First-principles data

## HfZr2TiN2 (space group Amm2), (010) surface, 15.2 Å film
PBEsol results
E$_{surf}$: 2.44 J m⁻²

## Al$_8$Ir$_2$W (space group Immm), (001)-oriented surface, slab thickness = 11.0 Å
PBEsol results
E$_{surf}$: 1.99 J m⁻²

## GaCuNiRh (space group F$\bar{4}$3m), (110)-oriented surface, slab thickness = 10.2 Å
optB88-vdW results
remark: doubtful: it includes the strain energy of another functional's geometry
E$_{surf}$: 1.91 J m⁻²

## TiCuGe (space group Pnma), (010)-oriented surface, slab thickness = 9.5 Å
LDA results
remark: doubtful: it includes the strain energy of another functional's geometry
E$_{surf}$: 2.16 J m⁻²

## Ni$_2$Fe$_3$ (space group Pmna), (100)-oriented surface, slab thickness = 8.0 Å
r²SCAN results
remark: doubtful: it includes the strain energy of another functional's geometry
E$_{surf}$: 2.30 J m⁻²

## SnGeBi$_2$Se$_5$ (space group Cm), (010)-oriented surface, slab thickness = 5.8 Å
optB86b-vdW results
remark: doubtful: it includes the strain energy of another functional's geometry
E$_{surf}$: 0.27 J m⁻²

## In$_3$ZnSr$_4$ (space group P4/mmm), (110)-oriented surface, slab thickness = 13.9 Å
SOGGA results
remark: doubtful: it includes the strain energy of another functional's geometry
E$_{surf}$: 0.61 J m⁻²

## ordered Ta$_{0.5}$Nb$_{0.5}$W$_3$ (space group Imm2), (100)-oriented surface, slab thickness = 7.9 Å
vdW-DF2 results
remark: doubtful: it includes the strain energy of another functional's geometry
E$_{surf}$: 3.34 J m⁻²

## (11-20)-oriented BaPdSbO6 surface (space group #149), thickness t = 10.5 Å
BLYP results
remark: doubtful: it includes the strain energy of another functional's geometry
E$_{surf}$: 0.82 J m⁻²

## HfSnGe2O8 (space group Cmmm), (010) surface, 9.9 Å film
HISS+SOC results
remark: doubtful: it includes the strain energy of another functional's geometry
E$_{surf}$: 1.46 J m⁻²

## ZnLa$_2$Ca (space group Immm), (001)-oriented surface, slab thickness = 6.1 Å
LDA results
remark: doubtful: it includes the strain energy of another functional's geometry
E$_{surf}$: 1.11 J m⁻²

## Sn$_4$Pt$_3$ (space group C2/m), (001)-oriented surface, slab thickness = 5.4 Å
HSE06 results
remark: doubtful: it includes the strain energy of another functional's geometry
E$_{surf}$: 0.83 J m⁻²

## Zn$_4$Mg$_5$ (space group I4/mmm), (100)-oriented surface, slab thickness = 4.4 Å
HSEsol results
remark: doubtful: it includes the strain energy of another functional's geometry
E$_{surf}$: 0.86 J m⁻²

## AlCdSbS (space group R3m), (11$\bar{2}$0)-oriented surface, slab thickness = 10.6 Å
PBEsol results
E$_{surf}$: 0.45 J m⁻²

## Ti2TaMn (space group P4/mmm), (110) surface, 8.4 Å film
r²SCAN results
E$_{surf}$: 2.40 J m⁻²

## ZrCaP$_2$ (space group R3m), (11$\bar{2}$0)-oriented surface, slab thickness = 7.6 Å
HSE06 results
remark: doubtful: it includes the strain energy of another functional's geometry
E$_{surf}$: 1.06 J m⁻²